Simulation summary

Compound  Symmetry  System  Functional  Result  measured
La2Cu3ZnSn4  P-4m2  -0.75% biaxial strain in the (001) plane  DFT (r2SCAN)  electronic density of states near the Fermi level (within about 0.2 eV) 0.322 states/eV per atom; energy relative to the unstrained structure 1.091 meV/atom; avg. in-plane stress (+ = tension) -0.843 GPa  -
In<sub>3</sub>Se<sub>4</sub>  R-3m  -3.6% [1-100] uniaxial strain  r²SCAN+D3(BJ)  computed bandgap energy 0.00 eV  In3Se4 (phase not stated): optical gap 0.55 eV (approximate, self-doped n-type)
BaSrMg2In6  C222  -  PET-OMat-S (machine-learned potential)  mean atomic volume 29.6 Å³ per atom  -
Bi<sub>2</sub>S<sub>2</sub>Se  Immm  -  r²SCAN0  computed min. direct gap 2.176 eV  -
MoSeTe  Pm  (001) biaxial strain, ε = -1%  r²SCAN+D3(BJ)  electronic density of states near the Fermi level (within about 0.4 eV) 0.262 states/eV per atom; energy relative to the unstrained structure 2.552 meV/atom; avg. in-plane stress (+ = tension) -1.737 GPa  -
TiBi<sub>4</sub>  Ibam  -  PBEsol+DMFT  maximum dynamically screened moment of a d shell in the paramagnetic state 0.217 Bohr magnetons; largest instantaneous d-shell magnetic moment 1.673 Bohr magnetons; m*/m<sub>band</sub> 1.104  -
Ga<sub>4</sub>AlP<sub>2</sub>As<sub>3</sub>  Imm2  -  GFN1-xTB (tight binding)  mean atomic volume 23.0 Å³ per atom  -
Mg<sub>2</sub>Al<sub>2</sub>Se<sub>5</sub>  P-3m1  applied [1-100]–[0001] shear of +3%  TM  directionally averaged hole effective mass (harmonic mean) 0.801 m_e  -